First-principles data

When Ga2ZnMgBa [I-4m2] is calculated with r2SCAN+D3(BJ) (remark: doubtful: it includes the strain energy of another functional's geometry), the enthalpy of formation is -0.4 eV/atom.
When HgPbSSe [P2/m] is calculated with MACE-MPA-0 (machine-learned potential), the enthalpy of formation is -0.3 eV/atom.
We ran r2SCAN on Zn2Pd2Zr [P4/mbm] and found that its enthalpy of formation is -0.5 eV/atom.
When Ni2Co5Fe3 [Cm] is calculated with r2SCAN (remark: doubtful: it includes the strain energy of another functional's geometry), the enthalpy of formation is 0.0 eV/atom.